Simulation summary

Sc3Ga2AlN6 [Cm], neutral scandium vacancy (site 1 of 3), relative to the pure elements, supercell of 36 atoms; DFT-PBE; formation energy: 9.09 eV
NiAu [R-3m], neutral Ni-on-Au antisite, 32-atom cell, Au-rich; MACE-MPA-0 (machine-learned potential); formation energy: -0.41 eV
TaNb2C3 [P-3m1], neutral carbon vacancy (next to 3 Nb and 3 Ta), relative to the pure elements, supercell of 24 atoms; SevenNet-0 (machine-learned potential); formation energy: 0.51 eV
ordered In0.5Ga0.5N [P3m1], neutral indium vacancy, relative to the pure elements, supercell of 36 atoms; DFT-PBEsol; formation energy: 6.18 eV
In5GaP4As2 [P1], neutral phosphorus vacancy (site 2 of 4), relative to the pure elements, supercell of 24 atoms; DFT-PBE (remark: doubtful: it includes the strain energy of another functional's geometry); formation energy: 1.95 eV
ordered Sn0.75Ge0.25O2 [Immm], neutral tin vacancy (site 1 of 2), relative to the pure elements, supercell of 24 atoms; PBE+D3 (remark: doubtful: it includes the strain energy of another functional's geometry); formation energy: 10.88 eV
NbW3Se8 [Pmm2], neutral Se vacancy (site 2 of 4), 24-atom cell, from the pure elements; PBE+D3(BJ); formation energy: 2.97 eV
Sr2RuNbO6 [I4/m], neutral strontium vacancy, relative to the pure elements, supercell of 30 atoms; PW91 (remark: doubtful: it includes the strain energy of another functional's geometry); formation energy: 5.34 eV
WP2 [Cmc21], neutral P vacancy (5-fold site), 36-atom cell, W-rich; PET-MAD-S 1.6 (machine-learned potential); formation energy: 2.33 eV
ZrTiO4 [Pmc21], neutral Ti vacancy, 24-atom cell, from the pure elements; MACE-MPA-0 (machine-learned potential) (remark: doubtful); formation energy: 15.36 eV
hexagonal gallium(III) nitride, neutral gallium vacancy, Ga-rich limit, 36-atom supercell; DFT-PBEsol; formation energy: 7.54 eV
ordered Si0.5Ge0.5 [Pm], neutral silicon vacancy (site 1 of 4), Ge-rich limit, 32-atom supercell; DFT-PBE; formation energy: 3.15 eV
PbSiGe2 [R3m], neutral Ge vacancy (next to 3 Pb and 1 Si), 28-atom cell, from the pure elements; PET-OMAD-S (machine-learned potential); formation energy: 0.17 eV
TiNbAl6 [C2/m], neutral aluminum vacancy (next to 8 Al, 3 Nb and 1 Ti), relative to the pure elements, supercell of 24 atoms; PET-MAD-S 1.6 (machine-learned potential); formation energy: 2.42 eV
ordered Ga0.4Al0.6As0.6Sb0.4 [P1], neutral aluminum antisite on the gallium site (next to 3 As and 1 Sb), relative to the pure elements, supercell of 30 atoms; PBE+D3 (remark: doubtful: it includes the strain energy of another functional's geometry); formation energy: -0.20 eV
2H-carborundum [P63mc], neutral carbon vacancy, C-rich limit, 36-atom supercell; PBE+D3(BJ) (remark: doubtful: it includes the strain energy of another functional's geometry); formation energy: 4.89 eV
R8 Ge [R-3], neutral Ge vacancy (site 1 of 2), under +1% of biaxial strain in the (0001) plane, 32-atom cell, from the pure elements; PET-MAD-S 1.6 (machine-learned potential); formation energy: 1.34 eV
γ-GaSe [R3m], neutral Se-on-Ga antisite (site 2 of 2), 28-atom cell, Se-rich; DFT (LDA) (remark: doubtful: it includes the strain energy of another functional's geometry); formation energy: 1.61 eV
AuSb2GaTe5 [P3m1], neutral gallium vacancy, relative to the pure elements, supercell of 36 atoms; r2SCAN+rVV10 (remark: doubtful: it includes the strain energy of another functional's geometry); formation energy: 1.03 eV
Cs2TiGe3O9 [P63/m], neutral O vacancy (next to 2 Ge), 30-atom cell, from the pure elements; DFT-PBE; formation energy: 3.62 eV
GaAl2BN4 [Pm], neutral nitrogen vacancy (next to 4 Al), relative to the pure elements, supercell of 32 atoms; rev-vdW-DF2; formation energy: 5.54 eV
RuPdSi4 [R-3m], neutral palladium antisite on the ruthenium site, relative to the pure elements, supercell of 24 atoms; PET-OMAD-S (machine-learned potential); formation energy: 0.10 eV
AlBNP [P-6m2], neutral B-on-P antisite, under +1.5% of biaxial strain in the (0001) plane (on the ordered crystal's own axes), 48-atom cell, from the pure elements; PBE+D3(BJ); formation energy: 2.34 eV
ordered W0.5Mo0.5SeTe [P-6m2], neutral tellurium antisite on the selenium site, relative to the pure elements, supercell of 24 atoms; rev-vdW-DF2; formation energy: 0.58 eV
CsTlPb2F6 [R3], neutral lead vacancy (site 2 of 2), relative to the pure elements, supercell of 30 atoms; AM05; formation energy: 3.76 eV
zinc-blende hafnium monocarbide, neutral interstitial carbon, C-rich limit, 32-atom supercell; DFT-PBEsol; formation energy: 1.07 eV
A15 trivanadium silicide [Pm-3n], neutral silicon vacancy, Si-rich limit, 32-atom supercell; PET-OMat-S (machine-learned potential); formation energy: 4.55 eV
InGaPSb [R3m], neutral Ga-on-In antisite (next to 1 P and 3 Sb), 32-atom cell, from the pure elements; MACE-MPA-0 (machine-learned potential); formation energy: -0.40 eV
silver subfluoride (Ag2F) [P-3m1], neutral silver vacancy, F-rich limit, 27-atom supercell; DFT-PBE; formation energy: -0.49 eV
CuPt-ordered Ga2AsSb [R3m], neutral As interstitial, 28-atom cell, from the pure elements; PET-MAD-S 1.6 (machine-learned potential); formation energy: 2.73 eV
ordered Ta0.5Nb0.5WSe4 [Pmm2], neutral selenium vacancy (site 4 of 4), relative to the pure elements, supercell of 24 atoms; rev-vdW-DF2; formation energy: 3.45 eV
MnFe7N2 [P4/mmm], neutral iron antisite on the nitrogen site, relative to the pure elements, supercell of 40 atoms; MACE-MPA-0 (machine-learned potential); formation energy: 5.47 eV